First-principles data

- tetragonal CGeSi₂ (space group P4̄m2, No. 115): LDA (VWN) density of states within about 0.4 eV of the Fermi level 0.195 states/eV per atom